{"compound": "surface reaction H2O* + Cl* → HCl* + OH* on the Si-terminated TaSi2(10-12) surface", "method": "rev-vdW-DF2", "transition-state O–H bond length for the bond being broken [Å]": 1.38, "H···Cl distance in the TS geometry (bond making) [Å]": 1.45, "transition-state imaginary-mode wavenumber with immobile slab atoms, sign dropped [cm-1]": 178, "net Bader charge of the adsorbate at the transition state [e]": -0.79, "ΔE_ZPE‡ for the forward reaction [eV]": -0.13}
{"compound": "CH3OH + F → CH3O + HF reaction with all species adsorbed on W(110)", "method": "rev-vdW-DF2", "transition-state O–H bond length for the bond being broken [Å]": 2.31, "H···F distance in the TS geometry (bond making) [Å]": 0.95, "transition-state imaginary-mode wavenumber with immobile slab atoms, sign dropped [cm-1]": 352, "net Bader charge of the adsorbate at the transition state [e]": -0.69, "ΔE_ZPE‡ for the forward reaction [eV]": -0.08}
{"compound": "CH3CH2OH + O → CH3CH2O + OH reaction with all species adsorbed on Ru(0001)", "method": "rev-vdW-DF2", "transition-state O–H bond length for the bond being broken [Å]": 1.28, "H···O distance in the TS geometry (bond making) [Å]": 1.17, "transition-state imaginary-mode wavenumber with immobile slab atoms, sign dropped [cm-1]": 783, "net Bader charge of the adsorbate at the transition state [e]": -0.91, "ΔE_ZPE‡ for the forward reaction [eV]": -0.15}
{"compound": "elementary step Me-amd_ads + HCOOH_ads → HMe-amd_ads + HCOO_ads on the (111) facet of Ni", "system": "HMe-amd: N,N'-dimethylacetamidine, Me-amd: N,N'-dimethylacetamidinate", "method": "rev-vdW-DF2", "transition-state O–H bond length for the bond being broken [Å]": 1.02, "N···H distance in the TS geometry (bond making) [Å]": 1.84, "transition-state imaginary-mode wavenumber with immobile slab atoms, sign dropped [cm-1]": 116, "net Bader charge of the adsorbate at the transition state [e]": -0.67, "ΔE_ZPE‡ for the forward reaction [eV]": -0.03}
{"compound": "cleavage of adsorbed OH into coadsorbed H and O on an Mo(110) surface with a preexisting O coverage of 10.7 nm⁻²", "system": "1.12 nm² cell", "method": "rev-vdW-DF2", "remark": "the layer has a lower arrangement that the search missed", "transition-state O–H bond length for the bond being broken [Å]": 1.28, "transition-state imaginary-mode wavenumber with immobile slab atoms, sign dropped [cm-1]": 1480, "net Bader charge of the adsorbate at the transition state [e]": -0.81, "ΔE_ZPE‡ for the forward reaction [eV]": -0.17}
{"compound": "H2O + I → HI + OH reaction with all species adsorbed on Ni/Si-terminated NiSi(111)", "method": "rev-vdW-DF2", "transition-state O–H bond length for the bond being broken [Å]": 1.38, "H···I distance in the TS geometry (bond making) [Å]": 1.81, "transition-state imaginary-mode wavenumber with immobile slab atoms, sign dropped [cm-1]": 409, "net Bader charge of the adsorbate at the transition state [e]": -0.71, "ΔE_ZPE‡ for the forward reaction [eV]": -0.16}
{"compound": "the reaction HCOOH* → HCOO* + H* on Rh(111) precovered with 6.0 CO per nm²", "system": "1.01 nm² cell", "method": "rev-vdW-DF2", "transition-state O–H bond length for the bond being broken [Å]": 1.38, "transition-state imaginary-mode wavenumber with immobile slab atoms, sign dropped [cm-1]": 809, "net Bader charge of the adsorbate at the transition state [e]": -0.20, "ΔE_ZPE‡ for the forward reaction [eV]": -0.22}
{"compound": "hydrogen abstraction from H2O2* by iPr-amd* yielding OOH* and HiPr-amd* on the (111) surface of copper", "system": "HiPr-amd: N,N'-diisopropylacetamidine, iPr-amd: N,N'-diisopropylacetamidinate", "method": "rev-vdW-DF2", "transition-state O–H bond length for the bond being broken [Å]": 1.24, "N···H distance in the TS geometry (bond making) [Å]": 1.29, "transition-state imaginary-mode wavenumber with immobile slab atoms, sign dropped [cm-1]": 795, "net Bader charge of the adsorbate at the transition state [e]": -0.53, "ΔE_ZPE‡ for the forward reaction [eV]": -0.09}
{"compound": "CH3OH* → CH3O* + H* on N/Ti-terminated TiN(100)", "method": "rev-vdW-DF2", "transition-state O–H bond length for the bond being broken [Å]": 1.29, "transition-state imaginary-mode wavenumber with immobile slab atoms, sign dropped [cm-1]": 975, "net Bader charge of the adsorbate at the transition state [e]": -0.16, "ΔE_ZPE‡ for the forward reaction [eV]": -0.16}
{"compound": "H2O(ad) + O(ad) → 2 OH(ad) on (211)-oriented Ir", "method": "rev-vdW-DF2", "transition-state O–H bond length for the bond being broken [Å]": 1.16, "H···O distance in the TS geometry (bond making) [Å]": 1.27, "transition-state imaginary-mode wavenumber with immobile slab atoms, sign dropped [cm-1]": 702, "net Bader charge of the adsorbate at the transition state [e]": -0.68, "ΔE_ZPE‡ for the forward reaction [eV]": -0.10}